DFT results

Within r2SCAN+rVV10, Ca4Bi4WO13 (P4/m) is found to have a shear modulus of 14 GPa and a Young's modulus of 38 GPa.

Within DFT (r2SCAN), GdTiTaO6 (P21/c) is found to have a shear modulus of 97 GPa and a Young's modulus of 248 GPa.

GeSi₈ (P2₁/m) was studied in r2SCAN+rVV10, where its shear modulus equals 62 GPa and its Young's modulus equals 151 GPa.

HgBeTe2 (P-4m2) was studied in DFT (r2SCAN), where its shear modulus equals 23 GPa and its Young's modulus equals 59 GPa.

Hg₂Mg₂OF₆ (Fd3̄m) was studied in DFT (r2SCAN), where its shear modulus equals 39 GPa and its Young's modulus equals 105 GPa.

Within DFT (r2SCAN), Ca₄Li₄Si₂S₅ (P3̄m1) is found to have a shear modulus of 42 GPa and a Young's modulus of 100 GPa.

Within DFT (r2SCAN), Pt₂SbTe₃ (R3̄) is found to have a shear modulus of 39 GPa and a Young's modulus of 104 GPa.

Within DFT (r2SCAN), ZnBa₂O₃ (C2/c) is found to have a shear modulus of 37 GPa and a Young's modulus of 96 GPa.

HfAlF₇ (Pnma) was studied in DFT (r2SCAN), where its shear modulus equals 56 GPa and its Young's modulus equals 141 GPa.

PbSr₄O₆ (R3̄c) was studied in DFT (r2SCAN), where its shear modulus equals 44 GPa and its Young's modulus equals 114 GPa.

Hf₆BaKN₉ (P312) was studied in DFT (r2SCAN), where its shear modulus equals 81 GPa and its Young's modulus equals 205 GPa.

potassium nickel(IV) periodate (P312) was studied in r2SCAN+U, where its shear modulus equals 33 GPa and its Young's modulus equals 85 GPa.